Computed values

When interstitial C at the Σ3 (112)[1-10] symmetric tilt grain boundary in fluorite CoSi2 (0.96 at/nm² of solute) is calculated with r2SCAN (remark: not checked against measurements), the lowest segregation energy relative to the same kind of site in bulk CoSi<sub>2</sub> (negative if bound) is -1.15 eV.